Formula  Symmetry  Case  Method  Remark  net spin magnetization integrated over the cell [μ_B]  Largest local magnetic moment (spin contribution) [μ_B]
monoclinic Cl4 K2 Rb1 Tl1  P2/m, No. 10  Se_{Cl} defect (next to 3 K, 1 Rb and 2 Tl), sublattice concentration 1/16  r2SCAN  -  1  0.535
W3MoS4Se2Te2  P3m1  As substituting for S (site 4 of 4), 1 in 16  r2SCAN0  doubtful  0.500  0.103